Relaxed structures from a DFT study of SiClI2 adsorbed on Si-terminated HfSi(210) (axes b < c < a)

They can include metastable forms and reference structures, such as a clean host or a free molecule. Learned potentials proposed many of the starting structures, and made any amorphous part.

A slab (ClHf24I2Si25), relaxed in rev-vdW-DF2 with the first 20 atoms held:
52
Lattice="11.48 0 0 -4.7718 9.3161 0 0 0 22.5" pbc="T T F"
Si 0.788 1.233 6
Si 4.815 4.577 6
Si -1.598 5.891 6
Si 2.429 9.235 6
Hf 9.566 1.217 6.156
Hf 3.223 2.393 6.156
Hf 7.18 5.875 6.156
Hf 0.837 7.051 6.156
Hf 6.514 2.595 6.669
Hf 0.172 3.771 6.669
Hf 4.129 7.253 6.669
Hf -2.214 8.428 6.669
Si 4.923 0.411 6.825
Si 8.95 3.754 6.825
Si 2.537 5.069 6.825
Si 6.564 8.412 6.825
Si 2.329 3.303 8.543
Si 7.395 4.618 8.543
Si -0.057 7.961 8.543
Si 5.009 9.276 8.543
Hf 0.752 1.11 8.731
Hf 2.305 9.284 8.73
Hf 4.688 4.604 8.757
Hf -1.641 5.767 8.767
Hf 4.032 1.352 9.232
Hf 9.173 2.486 9.233
Hf 1.654 6.013 9.219
Hf 6.803 7.138 9.251
Si -2.304 8.421 9.338
Si 6.459 2.527 9.416
Si 0.073 3.772 9.367
Si 4.085 7.173 9.367
Si -0.177 2.044 11.209
Hf 2.204 3.341 11.233
Hf 7.388 4.529 11.194
Si 2.581 8.037 11.187
Hf -0.164 8.066 11.158
Hf 5.006 9.176 11.181
Si 4.943 3.341 11.364
Si -2.502 6.73 11.354
Hf 1.582 0.089 11.608
Hf -0.782 4.702 11.723
Hf 6.731 1.22 11.833
Hf 4.359 5.93 11.779
Si 3.939 1.237 12.035
Si 9.071 2.533 12.036
Si 1.576 6.015 11.955
Si 6.707 7.205 12.046
I 0.857 3.674 14.118
Cl 4.299 5.861 14.346
Si 2.031 6.333 14.309
I 6.994 0.245 14.523

A slab (ClHf24I2Si25), relaxed in rev-vdW-DF2 with the first 20 atoms held:
52
Lattice="11.48 0 0 -4.7718 9.3161 0 0 0 22.5" pbc="T T F"
Si 0.788 1.233 6
Si 4.815 4.577 6
Si -1.598 5.891 6
Si 2.429 9.235 6
Hf 9.566 1.217 6.156
Hf 3.223 2.393 6.156
Hf 7.18 5.875 6.156
Hf 0.837 7.051 6.156
Hf 6.514 2.595 6.669
Hf 0.172 3.771 6.669
Hf 4.129 7.253 6.669
Hf -2.214 8.428 6.669
Si 4.923 0.411 6.825
Si 8.95 3.754 6.825
Si 2.537 5.069 6.825
Si 6.564 8.412 6.825
Si 2.329 3.303 8.543
Si 7.395 4.618 8.543
Si -0.057 7.961 8.543
Si 5.009 9.276 8.543
Hf 2.306 9.28 8.746
Hf 0.737 1.111 8.758
Hf 4.69 4.615 8.76
Hf -1.646 5.773 8.751
Hf 4.033 1.348 9.244
Hf 9.177 2.487 9.245
Hf 1.643 5.998 9.221
Hf 6.799 7.135 9.238
Si 0.073 3.764 9.346
Si 6.457 2.528 9.405
Si 4.075 7.183 9.394
Si -2.31 8.428 9.352
Hf 2.243 3.364 11.177
Hf 7.379 4.554 11.187
Hf -0.15 8.011 11.172
Hf 4.988 9.194 11.208
Si -0.141 2.101 11.344
Si -2.523 6.752 11.333
Si 2.546 7.975 11.259
Si 4.955 3.335 11.367
Hf 1.586 0.102 11.637
Hf -0.795 4.761 11.618
Hf 6.751 1.227 11.783
Hf 4.354 5.913 11.771
Si 9.064 2.595 12.023
Si 1.574 5.888 12.021
Si 6.699 7.2 12.018
Si 3.966 1.221 12.054
Si 4.616 9.031 13.819
I 6.953 0.6 14.651
I 4.195 6.454 14.693
Cl 10.594 0.462 15.377

A slab (ClHf24I2Si25), relaxed in rev-vdW-DF2 with the first 20 atoms held:
52
Lattice="11.48 0 0 -4.7718 9.3161 0 0 0 22.5" pbc="T T F"
Si 0.788 1.233 6
Si 4.815 4.577 6
Si -1.598 5.891 6
Si 2.429 9.235 6
Hf 9.566 1.217 6.156
Hf 3.223 2.393 6.156
Hf 7.18 5.875 6.156
Hf 0.837 7.051 6.156
Hf 6.514 2.595 6.669
Hf 0.172 3.771 6.669
Hf 4.129 7.253 6.669
Hf -2.214 8.428 6.669
Si 4.923 0.411 6.825
Si 8.95 3.754 6.825
Si 2.537 5.069 6.825
Si 6.564 8.412 6.825
Si 2.329 3.303 8.543
Si 7.395 4.618 8.543
Si -0.057 7.961 8.543
Si 5.009 9.276 8.543
Hf 4.691 4.612 8.738
Hf 0.749 1.115 8.762
Hf -1.645 5.775 8.762
Hf 2.31 9.26 8.753
Hf 4.027 1.343 9.231
Hf 9.173 2.481 9.217
Hf 1.644 6.005 9.225
Hf 6.81 7.137 9.236
Si 6.455 2.516 9.345
Si 0.068 3.775 9.388
Si 4.083 7.169 9.41
Si -2.305 8.43 9.393
Si -0.17 2.059 11.243
Hf 2.247 3.345 11.183
Hf 7.415 4.525 11.183
Hf -0.117 7.997 11.185
Hf 5.005 9.181 11.185
Si 4.978 3.314 11.293
Si 2.596 7.988 11.339
Si -2.495 6.738 11.362
Hf 6.747 1.233 11.613
Hf 1.583 0.112 11.775
Hf -0.772 4.726 11.777
Hf 4.366 5.881 11.864
Si 4.034 1.204 12.025
Si 9.043 2.488 12.004
Si 1.596 5.918 11.995
Si 6.708 7.172 12.005
Si 1.37 3.049 13.604
Cl -0.503 4.145 14.327
I 0.88 0.621 14.612
I 4.363 5.731 14.636

A slab (ClHf24I2Si25), relaxed in rev-vdW-DF2 with the first 20 atoms held:
52
Lattice="11.48 0 0 -4.7718 9.3161 0 0 0 22.5" pbc="T T F"
Si 0.788 1.233 6
Si 4.815 4.577 6
Si -1.598 5.891 6
Si 2.429 9.235 6
Hf 9.566 1.217 6.156
Hf 3.223 2.393 6.156
Hf 7.18 5.875 6.156
Hf 0.837 7.051 6.156
Hf 6.514 2.595 6.669
Hf 0.172 3.771 6.669
Hf 4.129 7.253 6.669
Hf -2.214 8.428 6.669
Si 4.923 0.411 6.825
Si 8.95 3.754 6.825
Si 2.537 5.069 6.825
Si 6.564 8.412 6.825
Si 2.329 3.303 8.543
Si 7.395 4.618 8.543
Si -0.057 7.961 8.543
Si 5.009 9.276 8.543
Hf 0.745 1.109 8.746
Hf 2.299 9.274 8.748
Hf 4.691 4.612 8.752
Hf -1.643 5.772 8.755
Hf 4.032 1.333 9.242
Hf 9.179 2.48 9.23
Hf 1.647 6.002 9.231
Hf 6.794 7.144 9.234
Si 0.079 3.765 9.335
Si 4.066 7.188 9.349
Si 6.456 2.519 9.393
Si -2.308 8.426 9.398
Hf 2.249 3.367 11.158
Hf 7.383 4.54 11.174
Hf 5 9.191 11.181
Si -0.143 2.102 11.28
Si 4.977 3.355 11.338
Si -2.552 6.742 11.32
Hf -0.16 7.995 11.298
Si 2.566 7.989 11.332
Hf -0.788 4.76 11.612
Hf 4.346 5.906 11.615
Hf 1.53 0.095 11.778
Hf 6.786 1.258 11.774
Si 3.942 1.279 11.994
Si 9.098 2.58 12.016
Si 1.637 5.836 12.016
Si 6.638 7.148 12.019
Cl -0.267 7.791 14.026
Si 4.158 0.666 14.329
I 1.245 0.24 14.6
I 6.972 1.173 14.628

A slab (ClHf24I2Si25), relaxed in rev-vdW-DF2 with the first 20 atoms held:
52
Lattice="11.48 0 0 -4.7718 9.3161 0 0 0 22.5" pbc="T T F"
Si 0.788 1.233 6
Si 4.815 4.577 6
Si -1.598 5.891 6
Si 2.429 9.235 6
Hf 9.566 1.217 6.156
Hf 3.223 2.393 6.156
Hf 7.18 5.875 6.156
Hf 0.837 7.051 6.156
Hf 6.514 2.595 6.669
Hf 0.172 3.771 6.669
Hf 4.129 7.253 6.669
Hf -2.214 8.428 6.669
Si 4.923 0.411 6.825
Si 8.95 3.754 6.825
Si 2.537 5.069 6.825
Si 6.564 8.412 6.825
Si 2.329 3.303 8.543
Si 7.395 4.618 8.543
Si -0.057 7.961 8.543
Si 5.009 9.276 8.543
Hf 4.692 4.621 8.747
Hf 0.74 1.115 8.751
Hf -1.649 5.769 8.758
Hf 2.304 9.273 8.76
Hf 4.029 1.34 9.22
Hf 9.186 2.477 9.238
Hf 1.648 6.006 9.243
Hf 6.792 7.144 9.245
Si -2.312 8.422 9.346
Si 6.461 2.525 9.394
Si 0.076 3.77 9.352
Si 4.072 7.186 9.405
Hf 2.236 3.352 11.172
Hf 7.374 4.535 11.208
Hf -0.143 8.021 11.177
Hf 4.993 9.211 11.187
Si -0.136 2.093 11.334
Si 4.932 3.317 11.259
Si -2.526 6.758 11.346
Si 2.569 7.994 11.368
Hf 1.591 0.102 11.618
Hf -0.799 4.759 11.637
Hf 6.739 1.256 11.771
Hf 4.365 5.885 11.784
Si 3.96 1.229 12.02
Si 9.085 2.541 12.019
Si 6.678 7.252 12.023
Si 1.58 5.878 12.054
Si 7.008 4.357 13.82
I 4.563 5.248 14.647
I 6.577 1.788 14.69
Cl 8.215 5.087 15.385
